Calculated properties

* MgGa2Te4 (space group I-4), calcium incorporated on the magnesium sublattice, 1/5 substitution: PET-OMat-S (machine-learned potential) energy of substitution -0.86 eV
* PdAu2Cu4Sn5 (space group P3m1), Ni substituting for Cu (site 1 of 4), 1 in 12: optB88-vdW (remark: doubtful: it includes the strain energy of another functional's geometry) energy of substitution -0.42 eV
* Mg3Cd3S2Te4 (space group P1), selenium incorporated on the tellurium sublattice (site 3 of 4), 1/12 substitution: r2SCAN energy of substitution -0.53 eV
* Mo4S2Se3Te3 (space group P1), antimony incorporated on the tellurium sublattice (site 2 of 3), 1/6 substitution: PET-MAD-S 1.6+D3(BJ) (machine-learned potential) energy of substitution 0.67 eV
* CdHg4Te5 (space group Cm), indium incorporated on the mercury sublattice (site 2 of 2), 1/12 substitution: GAM (remark: doubtful: it includes the strain energy of another functional's geometry) energy of substitution -0.30 eV
* Cd6STe5 (space group C222), arsenic incorporated on the tellurium sublattice (site 1 of 3), 1/20 substitution: LDA (remark: doubtful: it includes the strain energy of another functional's geometry) energy of substitution 1.20 eV
* RbK2Ag3Sb2 (space group R-3m), Cd substituting for Ag, 1 in 12: r2SCAN (remark: doubtful) energy of substitution 0.62 eV
* ScRhAu2 (space group P4/mmm), magnesium incorporated on the scandium sublattice, 1/8 substitution: HSE06 energy of substitution 1.10 eV
* cinnabar CdTe (space group P3121), Bi substituting for Te, 1 in 12: PET-OMAD-S (machine-learned potential) energy of substitution 1.37 eV
* copper aluminate (space group I41/amd), manganese incorporated on the copper sublattice, 1/4 substitution: r2SCAN (remark: doubtful: it includes the strain energy of another functional's geometry) energy of substitution -3.06 eV
* Hf2AsP (space group R-3m), Zr substituting for Hf, 1 in 32: HSE06 energy of substitution -0.38 eV
* barium chromate(V) (space group R-3m), manganese incorporated on the chromium sublattice, 1/4 substitution: PBEsol energy of substitution 1.19 eV
* Re3SnS4Te4 (space group R3m), arsenic incorporated on the sulfur sublattice (next to 3 Re), 1/16 substitution: r2SCAN+D3(BJ) (remark: doubtful: it includes the strain energy of another functional's geometry) energy of substitution 1.06 eV
* PdNb2S6 (space group C2/m), bromine incorporated on the sulfur sublattice (site 2 of 3), 1/18 substitution: r2SCAN+D3(BJ)-ATM energy of substitution 0.19 eV
* MnCo2Sn (space group Fm-3m), Rh substituting for Co, 1 in 16: LDA (remark: doubtful: it includes the strain energy of another functional's geometry) energy of substitution -0.27 eV
* TaWMo2Se8 (space group Imm2), aluminum incorporated on the molybdenum sublattice, 1/4 substitution: r2SCAN+D3(BJ)-ATM energy of substitution 2.81 eV
* Mg2ZrPt9 (space group P4/mmm), zinc incorporated on the platinum sublattice (site 1 of 4), 1/18 substitution: PBEsol energy of substitution 0.31 eV
* niobium tetratelluride (space group C2/c), barium incorporated on the niobium sublattice, 1/6 substitution: HSE06 (remark: doubtful: it includes the strain energy of another functional's geometry) energy of substitution -0.26 eV
* Rh7In (space group Fm-3m), silver incorporated on the indium sublattice, 1/4 substitution: HSE06 energy of substitution 2.40 eV
* LiMgPdSn-type CrFeCoGa, nickel incorporated on the chromium sublattice, 1/8 substitution: r2SCAN (remark: doubtful: the cells may be in different spin or electronic states, so their differences needn't come from the stated change) energy of substitution 1.46 eV
* In3Te4 (space group R-3m), tin incorporated on the indium sublattice (site 1 of 2), 1/12 substitution: HSE06+D3(BJ) (remark: doubtful) energy of substitution 0.23 eV
* Mo3Zn2N (space group P4132), phosphorus incorporated on the nitrogen sublattice, 1/4 substitution: r2SCAN energy of substitution 1.35 eV
* CdSn7O8 (space group P4mm), antimony incorporated on the tin sublattice (site 1 of 7), 1/14 substitution: r2SCAN+D3(BJ) (remark: doubtful) energy of substitution 1.20 eV
* YbCo2 (space group Fd-3m), aluminum incorporated on the cobalt sublattice, 1/16 substitution: MACE-MPA-0 (machine-learned potential) energy of substitution -0.94 eV
* HfZrAg (space group P4/nmm), zinc incorporated on the silver sublattice, 1/8 substitution: PBEsol energy of substitution -0.19 eV
* LaIrSn (space group P31m), In substituting for Sn, 1 in 9: HSE06 energy of substitution 0.48 eV
* cubic Laves phase PuRh2, palladium incorporated on the rhodium sublattice, 1/16 substitution: HSE06 (remark: doubtful: it includes the strain energy of another functional's geometry) energy of substitution -5.64 eV
* MnSe (space group Amm2), As substituting for Se (5-fold site), 1 in 12: LDA (remark: doubtful: it includes the strain energy of another functional's geometry) energy of substitution 1.15 eV
* GaAl7Sb8 (space group P3m1), titanium incorporated on the aluminum sublattice (site 3 of 7), 1/21 substitution: BEEF-vdW (remark: doubtful: it includes the strain energy of another functional's geometry) energy of substitution 1.03 eV
* FeSi-type PtAl, vanadium incorporated on the aluminum sublattice, 1/32 substitution: PBEsol energy of substitution 1.71 eV
* WRh3 (space group P63/mmc), magnesium incorporated on the tungsten sublattice, 1/6 substitution: r2SCAN energy of substitution -0.32 eV
* rhombohedral perovskite lanthanum gallate, chromium incorporated on the gallium sublattice, 1/8 substitution: PBEsol energy of substitution -0.31 eV